First-principles data

binary-encounter-Bethe (BEB) theory on G0W0 levels//ωB97X-D3(BJ) predicts that gaseous Si(SiMe3)F3 (name: trifluoro(trimethylsilyl)silane) (remark: not checked against measurements) has a total ionisation cross section σ_ion for 100 eV electrons of 17.7 Å², a total ionisation cross section σ_ion for 200 eV electrons of 14.6 Å², a total ionisation cross section σ_ion for 500 eV electrons of 8.84 Å² and a total ionisation cross section σ_ion for 1000 eV electrons of 5.43 Å².
r²SCAN predicts that an O atom (bonded to 2 Ga and 1 Zn; 3.35 Å from the defect) at an O vacancy (charge 0; the missing O was bonded to 2 In, 1 Ga and 1 Zn; nearest metals In at 1.7 Å, Zn at 1.9 Å, Ga at 2.1 Å, In at 2.7 Å and Zn at 3.7 Å) in amorphous In-Ga-Zn oxide (In:Ga:Zn = 2:1:3) (remark: not checked against measurements; a learned potential made the glass; with the core hole its sign may differ) has an O 1s binding energy shift in the initial-state approximation, relative to the O mean in the pristine film of 0.57 eV and an initial-state O 1s core-level binding energy shift relative to the same atom in the defect-free structure of 0.12 eV.
r2SCAN ΔSCF on r2SCAN+rVV10 geometries gives an Al atom (in C2H6Al; bonded to 2 C, and to 2 O of the surface) of the adsorbed product of the step O-H* + AlMe3 → O-AlMe2* + CH4 on OH/H-terminated Ge(100)-(2×1) (one of each per dimer, all OH on the same side of the dimer row) (coverage 0.78 per nm²) (remark: its lab check passed, but had no case like this; its calibration, in a metal, may not carry over; the product may have lower forms) an Al 2p3/2 core ionization energy (relative to the vacuum level of the surface with no adsorbate, calibrated using one experimental peak) of 77.33 eV.
DD-r2SCAN predicts that nitrogen incorporated on the oxygen sublattice (N_O) in cubic scandium oxide (net spin 1 μB at charge +4 and 2 μB at charge +3, in a metastable form at charge +4) (remark: may be a broken-symmetry spin state; one charge is never the lowest (negative U); an unsure charge correction; the host itself traps this carrier about as well) has a (+4/+3) level relative to the valence band maximum of 0.51 eV and a (+4/+3) level's depth below the conduction band minimum of 6.20 eV.
r2SCAN+rVV10 gives the band of the antisymmetric deformation of CH3 bonded to C (mixed with the C-O stretch of O bonded to C and Ru; bend of CH bonded to two C and Ru; the 2nd highest in wavenumber of 3 such; one mode per cell) at the reacting site after the step Cu(acac)2 → Cu(acac)* + acac* on bare Ru(0001) (1.0 nm² cell) (remark: not checked against measurements; the product may have lower forms) an IR intensity per cell with the field normal to the surface of 0.1 km/mol.
HSE06 on r2SCAN geometries predicts that an O atom (of a hydroxyl; neighbours Zn at 2.02 Å (which has 4 O), In at 2.21 Å (6 O), In at 2.42 Å (5 O); H at 0.986 Å; 0.99 Å from the defect) at interstitial H (charge -1; as a hydroxyl; nearest metals Zn at 2.5 Å, Zn at 2.5 Å, Zn at 2.6 Å, Zn at 2.7 Å and In at 2.9 Å) in amorphous In-Zn-O with In:Zn = 1:5 (remark: such values missed their lab check; a learned potential made the glass; it may ionize in a larger cell; metals trap two of the electrons, and in HSE06 such forms are almost never as stable as charge +1; includes a lasting rearrangement of the glass) has a ¹⁷O quadrupole coupling constant (C_Q) of -5.16 MHz and an asymmetry parameter of the nuclear quadrupole interaction of 0.53.
r2SCAN+rVV10 predicts that the band of the bend of OH bonded to Si (mixed with the Si-O stretch of OH bonded to Si; 2 modes per cell) at the reacting site after the step O-H* + HfCl4 → O-HfCl3* + HCl on Si0.5Ge0.5(100), with OH on each dimer's Si and H on its Ge, on alternate sides of the row (1.2 nm² cell) (remark: one random arrangement of the alloy; the product may have lower forms) has a lowest harmonic frequency in the band of 787 cm-1 and a harmonic wave number of the uppermost mode in the band of 797 cm-1.
r2SCAN on HSE06 geometries gives Sc on Hf's site in HfO2 in Pca21 (charge +1, spin 1, about C1 symmetry, nucleus: O with 2 Hf at 2.03 to 2.13 Å and 1 Sc at 2.13 Å, 2.65 Å from the atom with the most spin) (remark: a lower, rearranged state exists; the electron may be partly the host's own) a C_Q(¹⁷O) of -1.15 MHz and a local spin population from Voronoi analysis of 0.101 electrons.
r²SCAN gives w-Zn0.67Mg0.33O with 8.33% Ga and 4.17% compensating vacancies on the cation sublattice (stress-free, one quasi-random Zn26Mg16Ga4O48 cell, single domain) (remark: the same calculation in r2SCAN+rVV10 missed its lab check) a d33 of 23.1 pm/V, a d31 of -9.3 pm/V, a d15 of -10.1 pm/V and a clamped-film piezoelectric coefficient d33,f along c of 11.20 pm/V.
r2SCAN+rVV10 predicts that aniline adsorbed on GaAs(100)-(2×2), ending in As dimers with one H each (coverage 0.78 per nm², intact) has a substrate deformation energy E_def,sub of 0.01 eV, a ΔE_def of the adsorbate of 0.00 eV, an interaction term of the adsorption energy, with adsorbate and surface in their deformed geometries of -0.56 eV and a nonlocal correlation contribution to the adsorption energy (dispersion) of -0.32 eV.
r2SCAN on r2SCAN+rVV10 geometries predicts that a surface Ga atom (bonded to 4 O, and to O of the adsorbate; 1.9 Å below the adsorbate-free surface's top heavy atom) beside the adsorbed product of the step OH* + H2O2 → OOH* + H2O on hydroxylated β-Ga2O3(010) at a terminal OH coverage of 5.8 nm⁻² and a bridging OH coverage of 5.8 nm⁻² (coverage 0.73 per nm²) (remark: the product may have lower forms) has a Bader atomic charge q(Ga) in the electronic ground state of 1.94 e and a net Bader charge of the core-ionized gallium atom, core-hole charge included of 2.32 e.
r²SCAN predicts that boron incorporated on the carbon sublattice complexed with sulfur incorporated on the carbon sublattice (B_C–S_C) in 4H-silicon carbide (in its lowest form at each charge) (remark: not checked against measurements) has a lowest principal elastic dipole moment at charge 0 (positive sign: defect expands the lattice) of 19.9 eV, a median of the three elastic dipole tensor eigenvalues for the defect with charge 0 (positive when the crystal tends to expand) of 21.6 eV and a largest principal value of the elastic dipole tensor in charge state 0 (positive for lattice expansion) of 23.0 eV.
HSE06 on r2SCAN geometries gives a Ga atom (bonded to 4 O and 1 H; to 5 O without the defect; 2.00 Å from the defect) at an O vacancy holding one H (charge -1; as H on metal; the missing O was bonded to 3 Ga; nearest metals Ga at 1.6 Å, Ga at 2.1 Å, Ga at 2.9 Å, In at 3.1 Å and In at 3.4 Å) in amorphous In-Ga-O with In:Ga = 1:2 (remark: such values missed their lab check; a learned potential made the glass; metals trap two of the electrons, and in HSE06 such forms are almost never as stable as charge +1; includes a lasting rearrangement of the glass) a ⁷¹Ga quadrupolar coupling constant C_Q of -14.7 MHz.
HSE06 gives an O vacancy near the interface of HfSiO4 on Si(001) (7.1 Å into the amorphous HfSiO4 from interface 1, the upper (001) face of Si against HfSiO4, at a site bonded to 2 Hf + 1 Si) (remark: one site in one model; a metastable level; this method missed its lab check; includes rebonding) a ΔQ (+1/0) of 8.2 amu^½ Å.
r2SCAN-D4//ωB97X-D3(BJ) predicts that the vapor-phase conversion of Pt(CH3)2 into PtH(SiCl3)(CH3)2 via SiHCl3 oxidative addition (remark: the same calculation in ωB97M-V missed its lab check on transition metals' reaction enthalpies; a species has a lower, rearranged form; the bond is only partly broken in the product) has an enthalpy of reaction at 298 K of -110.5 kJ/mol.
r2SCAN+rVV10 predicts that a single Cr adatom on Rh(110) (remark: this method missed its lab check on barriers; the slab's magnetism may be an artefact) has an E_a for hopping along the fast-diffusion direction of 0.258 eV, an activation energy for adatom hopping in the second easiest direction of 1.163 eV and an exchange-mechanism migration barrier of the adatom at the surface of 0.574 eV.
r2SCAN molecular dynamics predicts that the recoil ejection of N from the surface of bare β-Si3N4(10-10) (kick along the outward normal to the N atom, which has 3 N-Si bonds to the surface and lies 0.02 Å below the highest atom, 1.32 nm² cell at 0 K) (remark: not checked against measurements) has an estimated kinetic energy remaining in the outward motion of N once free of the surface, given a recoil of 13.26 eV of 1.16 eV and an estimated kinetic energy remaining in the outward motion of N once free of the surface, given a recoil of 14.07 eV of 2.40 eV.
ωB97M-V/C-PCM//B3LYP-D4 gives the aq. reaction forming Si(OH)4 plus ZrF3Cl from HCl plus ZrF3(OSi(OH)3) (undissociated molecules at 1 mol/L in pure water, no explicit solvent) (remark: checked against only a few measurements) a change in Gibbs energy on reaction at 25 °C of -8.9 kJ/mol.
r2SCAN+rVV10 gives acetylacetone (enol) adsorbed on GaN(0001), with H on three in four of the top Ga atoms (coverage 0.95 per nm², intact) (remark: not checked against measurements; the slab has an unscreened polarization field; at best metastable, as a reacted form is lower in r2SCAN+rVV10; a bond of the surface opens) an E_slab+ads − E_slab − E_ads,free of -1.79 eV.
r2SCAN molecular dynamics gives the recoil ejection of Si(OH) from the surface of a-Si2N2O with surface densities of 1.7 NH2, 3.4 OH and 3.4 NH per nm² (kick along the outward normal to the group Si(OH) as a whole, which has 1 Si-O and 2 Si-N bonds to the surface and whose Si lies 2.26 Å below the highest atom, 1.18 nm² cell at 0 K, one trajectory after a recoil of 21.47 eV, the departing fragment being the kicked atoms with any ligands that hung on them, less any that have broken away) (remark: a learned potential made the glass) a Δz_frag at t = 67.68 fs of 3.51 Å, a Δz_frag at t = 87.48 fs of 4.03 Å, a Δz_frag at t = 105.2 fs of 4.51 Å and a Δz_frag at t = 126.77 fs of 5.02 Å.
rev-vdW-DF2 predicts that Hf(cyclo[CCHCHCHCH])Cl adsorbed on Hf/N-terminated HfN(100) has a shortest Hf-N distance (adsorbate Hf, surface N) of 2.12 Å, a d_min(Hf_ads-Hf_surf) of 3.15 Å, a shortest C-Hf distance (adsorbate C, surface Hf) of 2.27 Å, a shortest Cl-Hf distance (adsorbate Cl, surface Hf) of 2.67 Å, a longest intra-adsorbate Hf-C bond length of 2.58 Å and a longest C–C bond in the adsorbed species of 1.45 Å.
RPBE on r2SCAN+rVV10 geometries predicts that one Ca atom on free-standing monolayer 1T-PtSe2 with one Pt vacancy (remark: the same calculation in r2SCAN+rVV10 missed its lab check; the atom pulls one of the sheet's from its place) has an energy at the top of the pass-through barrier, relative to the atom far from the sheet of -2.70 eV and an energy change from an adatom on the pristine sheet to the transition state for crossing the sheet of -0.80 eV.
HSE06 gives substitutional N on an O site near the amorphous Al2O3/amorphous InGa3Zn2O8 interface (5.2 Å into the amorphous Al2O3 from interface 1, at a site bonded to 4 Al) (remark: one site in one model; includes a wider rearrangement of the stack; not converged with the cell's size; this method missed its lab check; includes rebonding) a ΔQ (+3/+1) of 16.7 amu^½ Å.
r2SCAN on r2SCAN+rVV10 geometries predicts that a surface In atom (bonded to 5 O, and to F of the adsorbate; 1.7 Å below the adsorbate-free surface's top heavy atom) beside reacted HF (split into F (on In) and H (on O)) on hydroxylated cubic bixbyite In2O3(111) (3.4 bridging OH/nm²) (coverage 0.56 per nm²) (remark: other products may be lower) has a Bader atomic charge q(In) in the electronic ground state of 1.96 e and a net Bader charge of the core-ionized indium atom, core-hole charge included of 2.41 e.